Compound, Space group, Case, Theory, Remark, Electron affinity [eV]
trigonal Ga₂TeSe, "P3m1, No. 156", "sheet, 4-layer", r2SCAN+D3(BJ), doubtful, 3.70
monoclinic HfZrS₄ (hafnium zirconium sulfide), "P2/m, No. 10", "sheet, 1-layer", GGA-PBEsol, -, 5.35